Calculated properties

Cu2In2Sb [C2/m], (100) surface, 12.9 Å film; PBEsol; surface energy γ 0.6 J/m^2
Rh2CuSi [Fm-3m], Ru substituting for Rh, 1 in 16; SG4; density of states within about 0.4 eV of the Fermi energy 0.553 states/eV per atom
Ru₅Zr₄Y [P4/mmm, tetragonal]; r2SCAN; density of states within about 0.2 eV of the Fermi energy 0.263 states/eV per atom
Co₂Mo₂W [I4mm, tetragonal]; PBEsol; incompressibility 238 GPa